HSE06 predicts that NbHfO₄ in P-42₁m, no. 113 (remark: doubtful: the run may have ended in a false, metastable or unconverged electronic or spin state) has a density of states within about 0.4 eV of the Fermi level of 0.301 states/eV per atom. PBEsol predicts that a neutral missing phosphorus atom (site 3 of 4) in Zr₃HfP₄ in P3m1, no. 156 (32-atom supercell, elemental reference states) has a formation energy of 3.96 eV. HSE06 predicts that the (11-20) GaIn₃ScN₅ surface in R3m, no. 160 (slab thickness = 3.4 Å) has an electron affinity of 3.14 eV. r2SCAN predicts that a neutral missing oxygen atom in δ-AlLiO₂ (40-atom supercell, elemental reference states) has a formation energy of 7.51 eV. optPBE-vdW gives a neutral Se-on-S antisite in Cd4SSe3 in Amm2 (32-atom cell, from the pure elements) (remark: doubtful: it includes the strain energy of another functional's geometry) a formation energy of 0.32 eV. HSE06 predicts that the (0 0 1) GaHg₂CsTe₄ surface in I222, no. 23 (slab thickness = 4.7 Å) has a calculated smallest direct gap of 2.828 eV. r2SCAN+rVV10 predicts that gold on the magnesium site in WZn₂MgN₄ in I-42m, no. 121 (on 1 of 5 sublattice sites) has a net spin moment of the cell of 1 μB and a largest spin moment on one atom of 0.306 μB. rev-vdW-DF2 predicts that a sheet of ReSeTe in P-1 (2 layers) has a hole mass (harmonic mean over directions) of 0.869 m_e.